Computed values

Ru2Al3 [I4/mmm] (0.2 at.% excess Al) was studied in PBEsol + dilute-defect thermodynamics (remark: the same calculation in r2SCAN missed its lab check on diffusion in compounds; uses lower magnetic states in which it wasn't relaxed), where its effective activation energy at 300 °C of diffusion by the Al vacancy, formation plus migration (in the basal plane) equals 3.79 eV, its effective activation energy at 300 °C of diffusion by the Ru vacancy, formation plus migration (in the basal plane) equals 3.40 eV, its effective activation energy at 300 °C of diffusion by the Al antisite-vacancy pair, formation plus migration (in the basal plane) equals 3.03 eV, its effective activation energy at 300 °C of diffusion by the Ru antisite-vacancy pair, formation plus migration (in the basal plane) equals 7.07 eV, its effective activation energy at 300 °C of diffusion by the divacancy, formation plus migration (in the basal plane) equals 4.83 eV and its effective activation energy at 300 °C of diffusion by the Al interstitial, formation plus migration (in the basal plane) equals 4.41 eV. Within RPBE + dilute-defect thermodynamics, Al3Ni [Pnma, #62] (0.2 at% Ni above stoichiometry) (remark: the same calculation in r2SCAN missed its lab check on diffusion in compounds) is found to have an effective activation energy at 300 °C of diffusion by the Al vacancy, formation plus migration (along c) of 1.47 eV, an effective activation energy at 300 °C of diffusion by the Al interstitial, formation plus migration (along c) of 2.73 eV and an effective activation energy at 300 °C of diffusion by the Ni interstitial, formation plus migration (along c) of 1.60 eV. AlSc [Pm-3m, #221] (0.2 at% Sc above stoichiometry) was studied in r²SCAN + dilute-defect thermodynamics (remark: this method missed its lab check on diffusion in compounds), where its effective activation energy at 300 °C of diffusion by the Al vacancy, formation plus migration equals 2.56 eV, its effective activation energy at 300 °C of diffusion by the Sc vacancy, formation plus migration equals 2.71 eV, its effective activation energy at 300 °C of diffusion by the Al antisite-vacancy pair, formation plus migration equals 4.47 eV, its effective activation energy at 300 °C of diffusion by the Sc antisite-vacancy pair, formation plus migration equals 2.32 eV, its effective activation energy at 300 °C of diffusion by the divacancy, formation plus migration equals 3.00 eV and its effective activation energy at 300 °C of diffusion by the Al interstitial, formation plus migration equals 4.69 eV. Within r²SCAN + dilute-defect thermodynamics, Al8Mo3 [C2/m] (0.2 at.% excess Mo, cell with β = 101°) (remark: this method missed its lab check on diffusion in compounds) is found to have an effective activation energy at 300 °C of diffusion by the Al vacancy, formation plus migration (along c) of 2.76 eV and an effective activation energy at 300 °C of diffusion by the Al interstitial, formation plus migration (along c) of 5.83 eV. Within r²SCAN + dilute-defect thermodynamics, AlAu [P21/m, #11] (0.2 at% Au above stoichiometry, axes chosen so that β = 92°) (remark: this method missed its lab check on diffusion in compounds) is found to have an effective activation energy at 300 °C of diffusion by the Al vacancy, formation plus migration (along b) of 0.92 eV and an effective activation energy at 300 °C of diffusion by the Au interstitial, formation plus migration (along b) of 1.73 eV. Al3Ta [I4/mmm, #139] (off-stoichiometric, +0.2 at.% Ta, Strukturbericht D0_22) was studied in r²SCAN + dilute-defect thermodynamics (remark: this method missed its lab check on diffusion in compounds), where its effective activation energy at 300 °C of diffusion by the Al vacancy, formation plus migration (in the basal plane) equals 2.51 eV, its effective activation energy at 300 °C of diffusion by the Al antisite-vacancy pair, formation plus migration (in the basal plane) equals 11.09 eV, its effective activation energy at 300 °C of diffusion by the Ta antisite-vacancy pair, formation plus migration (in the basal plane) equals 2.57 eV, its effective activation energy at 300 °C of diffusion by the Al interstitial, formation plus migration (in the basal plane) equals 5.68 eV and its effective activation energy at 300 °C of diffusion by the Ta interstitial, formation plus migration (in the basal plane) equals 6.77 eV. Al3Li [Pm-3m, #221] (0.2 at% Li above stoichiometry) was studied in PBEsol + dilute-defect thermodynamics (remark: the same calculation in r2SCAN missed its lab check on diffusion in compounds), where its effective activation energy at 300 °C of diffusion by the Al vacancy, formation plus migration equals 1.60 eV, its effective activation energy at 300 °C of diffusion by the Al antisite-vacancy pair, formation plus migration equals 2.16 eV, its effective activation energy at 300 °C of diffusion by the Li antisite-vacancy pair, formation plus migration equals 1.77 eV, its effective activation energy at 300 °C of diffusion by the divacancy, formation plus migration equals 2.12 eV, its effective activation energy at 300 °C of diffusion by the Al interstitial, formation plus migration equals 2.58 eV and its effective activation energy at 300 °C of diffusion by the Li interstitial, formation plus migration equals 2.15 eV. Al3Ni2 [P-3m1, #164] (0.2 at% Al above stoichiometry) was studied in PBEsol + dilute-defect thermodynamics (remark: the same calculation in r2SCAN missed its lab check on diffusion in compounds), where its effective activation energy at 300 °C of diffusion by the Al vacancy, formation plus migration (along c) equals 4.10 eV and its effective activation energy at 300 °C of diffusion by the Ni vacancy, formation plus migration (along c) equals 3.02 eV. AlZr [Cmcm, #63] (0.2 at% Zr above stoichiometry) was studied in r²SCAN + dilute-defect thermodynamics (remark: this method missed its lab check on diffusion in compounds; a lower path may exist), where its effective activation energy at 300 °C of diffusion by the Al vacancy, formation plus migration (along b) equals 6.45 eV, its effective activation energy at 300 °C of diffusion by the Al antisite-vacancy pair, formation plus migration (along b) equals 8.20 eV, its effective activation energy at 300 °C of diffusion by the Zr antisite-vacancy pair, formation plus migration (along b) equals 3.56 eV and its effective activation energy at 300 °C of diffusion by the divacancy, formation plus migration (along b) equals 6.62 eV. AlHf [Cmcm, #63] (0.2 at% Hf above stoichiometry) was studied in RPBE + dilute-defect thermodynamics (remark: the same calculation in r2SCAN missed its lab check on diffusion in compounds), where its effective activation energy at 300 °C of diffusion by the Al vacancy, formation plus migration (along a) equals 3.00 eV, its effective activation energy at 300 °C of diffusion by the Hf vacancy, formation plus migration (along a) equals 4.92 eV, its effective activation energy at 300 °C of diffusion by the Hf antisite-vacancy pair, formation plus migration (along a) equals 2.46 eV, its effective activation energy at 300 °C of diffusion by the Al interstitial, formation plus migration (along a) equals 3.89 eV and its effective activation energy at 300 °C of diffusion by the Hf interstitial, formation plus migration (along a) equals 4.59 eV. Within RPBE + dilute-defect thermodynamics, AlRh [Pm-3m, #221] (0.2 at% Al above stoichiometry) (remark: the same calculation in r2SCAN missed its lab check on diffusion in compounds) is found to have an effective activation energy at 300 °C of diffusion by the Al vacancy, formation plus migration of 3.46 eV, an effective activation energy at 300 °C of diffusion by the Rh vacancy, formation plus migration of 3.16 eV, an effective activation energy at 300 °C of diffusion by the Al antisite-vacancy pair, formation plus migration of 4.31 eV, an effective activation energy at 300 °C of diffusion by the Rh antisite-vacancy pair, formation plus migration of 7.33 eV, an effective activation energy at 300 °C of diffusion by the divacancy, formation plus migration of 3.51 eV and an effective activation energy at 300 °C of diffusion by the Rh interstitial, formation plus migration of 7.76 eV. AlNi [Pm-3m, #221] (0.2 at% Al above stoichiometry) was studied in PBEsol + dilute-defect thermodynamics (remark: the same calculation in r2SCAN missed its lab check on diffusion in compounds), where its effective activation energy at 300 °C of diffusion by the Al vacancy, formation plus migration equals 3.89 eV, its effective activation energy at 300 °C of diffusion by the Ni vacancy, formation plus migration equals 2.67 eV, its effective activation energy at 300 °C of diffusion by the Al antisite-vacancy pair, formation plus migration equals 3.00 eV, its effective activation energy at 300 °C of diffusion by the Ni antisite-vacancy pair, formation plus migration equals 5.86 eV and its effective activation energy at 300 °C of diffusion by the Ni interstitial, formation plus migration equals 4.76 eV. Within PBEsol + dilute-defect thermodynamics, Al3Zr [I4/mmm, #139] (Al-rich by 0.2 at.%, D0_23 phase) (remark: the same calculation in r2SCAN missed its lab check on diffusion in compounds) is found to have an effective activation energy at 300 °C of diffusion by the Al vacancy, formation plus migration (in the basal plane) of 3.03 eV, an effective activation energy at 300 °C of diffusion by the Zr vacancy, formation plus migration (in the basal plane) of 3.62 eV, an effective activation energy at 300 °C of diffusion by the Zr antisite-vacancy pair, formation plus migration (in the basal plane) of 6.65 eV, an effective activation energy at 300 °C of diffusion by the Al interstitial, formation plus migration (in the basal plane) of 2.60 eV and an effective activation energy at 300 °C of diffusion by the Zr interstitial, formation plus migration (in the basal plane) of 6.84 eV. Al2Lu [Fd-3m, #227] (0.2 at% Lu above stoichiometry) was studied in r²SCAN + dilute-defect thermodynamics (remark: this method missed its lab check on diffusion in compounds), where its effective activation energy at 300 °C of diffusion by the Al vacancy, formation plus migration equals 1.98 eV, its effective activation energy at 300 °C of diffusion by the Lu vacancy, formation plus migration equals 3.97 eV, its effective activation energy at 300 °C of diffusion by the Al antisite-vacancy pair, formation plus migration equals 7.98 eV, its effective activation energy at 300 °C of diffusion by the Lu antisite-vacancy pair, formation plus migration equals 2.03 eV, its effective activation energy at 300 °C of diffusion by the divacancy, formation plus migration equals 4.74 eV and its effective activation energy at 300 °C of diffusion by the Al interstitial, formation plus migration equals 4.89 eV. Within RPBE + dilute-defect thermodynamics, Al2Sc [Fd-3m] (0.2 at.% excess Sc) (remark: the same calculation in r2SCAN missed its lab check on diffusion in compounds) is found to have an effective activation energy at 300 °C of diffusion by the Al vacancy, formation plus migration of 1.42 eV, an effective activation energy at 300 °C of diffusion by the Sc vacancy, formation plus migration of 3.58 eV, an effective activation energy at 300 °C of diffusion by the Al antisite-vacancy pair, formation plus migration of 6.60 eV, an effective activation energy at 300 °C of diffusion by the Sc antisite-vacancy pair, formation plus migration of 1.45 eV and an effective activation energy at 300 °C of diffusion by the divacancy, formation plus migration of 4.24 eV. Within PBEsol + dilute-defect thermodynamics, Al3Pd2 [P-3m1, #164] (0.2 at% Al above stoichiometry) (remark: the same calculation in r2SCAN missed its lab check on diffusion in compounds) is found to have an effective activation energy at 300 °C of diffusion by the Al vacancy, formation plus migration (along c) of 3.34 eV and an effective activation energy at 300 °C of diffusion by the Al interstitial, formation plus migration (along c) of 0.67 eV. Within r²SCAN + dilute-defect thermodynamics, Al3Nb [I4/mmm, #139] (off-stoichiometric, +0.2 at.% Al, Strukturbericht D0_22) (remark: this method missed its lab check on diffusion in compounds) is found to have an effective activation energy at 300 °C of diffusion by the Al vacancy, formation plus migration (in the basal plane) of 3.75 eV, an effective activation energy at 300 °C of diffusion by the Al antisite-vacancy pair, formation plus migration (in the basal plane) of 5.14 eV and an effective activation energy at 300 °C of diffusion by the Al interstitial, formation plus migration (in the basal plane) of 4.34 eV. Cu3Al [Pmmn] (0.2 at.% excess Al, with the a axis shorter than b) was studied in PBEsol + dilute-defect thermodynamics (remark: the same calculation in r2SCAN missed its lab check on diffusion in compounds), where its effective activation energy at 300 °C of diffusion by the Al vacancy, formation plus migration (along b) equals 2.86 eV, its effective activation energy at 300 °C of diffusion by the Cu vacancy, formation plus migration (along b) equals 1.78 eV, its effective activation energy at 300 °C of diffusion by the Cu antisite-vacancy pair, formation plus migration (along b) equals 3.42 eV and its effective activation energy at 300 °C of diffusion by the Cu interstitial, formation plus migration (along b) equals 3.37 eV. Within RPBE + dilute-defect thermodynamics, Al5Mo [R-3c, #167] (0.2 at% Al above stoichiometry) (remark: the same calculation in r2SCAN missed its lab check on diffusion in compounds) is found to have an effective activation energy at 300 °C of diffusion by the Al vacancy, formation plus migration (along c) of 1.51 eV, an effective activation energy at 300 °C of diffusion by the Al antisite-vacancy pair, formation plus migration (along c) of 4.32 eV and an effective activation energy at 300 °C of diffusion by the Mo antisite-vacancy pair, formation plus migration (along c) of 5.90 eV. Al5W [P6322, #182] (0.2 at% Al above stoichiometry) was studied in r²SCAN + dilute-defect thermodynamics (remark: this method missed its lab check on diffusion in compounds), where its effective activation energy at 300 °C of diffusion by the Al vacancy, formation plus migration (in the basal plane) equals 2.32 eV, its effective activation energy at 300 °C of diffusion by the Al antisite-vacancy pair, formation plus migration (in the basal plane) equals 5.18 eV and its effective activation energy at 300 °C of diffusion by the Al interstitial, formation plus migration (in the basal plane) equals 4.74 eV. Within PBEsol + dilute-defect thermodynamics, Al3Ti [I4/mmm, #139] (off-stoichiometric, +0.2 at.% Ti, Strukturbericht D0_22) (remark: the same calculation in r2SCAN missed its lab check on diffusion in compounds) is found to have an effective activation energy at 300 °C of diffusion by the Al vacancy, formation plus migration (along c) of 3.22 eV, an effective activation energy at 300 °C of diffusion by the Al antisite-vacancy pair, formation plus migration (along c) of 9.04 eV, an effective activation energy at 300 °C of diffusion by the Ti antisite-vacancy pair, formation plus migration (along c) of 3.50 eV, an effective activation energy at 300 °C of diffusion by the Al interstitial, formation plus migration (along c) of 4.18 eV and an effective activation energy at 300 °C of diffusion by the Ti interstitial, formation plus migration (along c) of 4.51 eV. Within RPBE + dilute-defect thermodynamics, Al3Y [P63/mmc] (0.2 at.% excess Y) (remark: the same calculation in r2SCAN missed its lab check on diffusion in compounds) is found to have an effective activation energy at 300 °C of diffusion by the Al vacancy, formation plus migration (in the basal plane) of 2.62 eV, an effective activation energy at 300 °C of diffusion by the Al antisite-vacancy pair, formation plus migration (in the basal plane) of 10.13 eV, an effective activation energy at 300 °C of diffusion by the Y antisite-vacancy pair, formation plus migration (in the basal plane) of 2.25 eV and an effective activation energy at 300 °C of diffusion by the Al interstitial, formation plus migration (in the basal plane) of 3.76 eV. Os2Al3 [I4/mmm] (0.2 at.% excess Al) was studied in PBEsol + dilute-defect thermodynamics (remark: the same calculation in r2SCAN missed its lab check on diffusion in compounds; uses lower magnetic states in which it wasn't relaxed), where its effective activation energy at 300 °C of diffusion by the Al vacancy, formation plus migration (along c) equals 5.05 eV. Within r²SCAN + dilute-defect thermodynamics, AlCu [C2/m, #12] (0.2 at% Cu above stoichiometry, axes chosen so that β = 125°) (remark: this method missed its lab check on diffusion in compounds) is found to have an effective activation energy at 300 °C of diffusion by the Al vacancy, formation plus migration (along c) of 1.76 eV, an effective activation energy at 300 °C of diffusion by the Cu vacancy, formation plus migration (along c) of 2.09 eV, an effective activation energy at 300 °C of diffusion by the Al interstitial, formation plus migration (along c) of 2.39 eV and an effective activation energy at 300 °C of diffusion by the Cu interstitial, formation plus migration (along c) of 1.89 eV.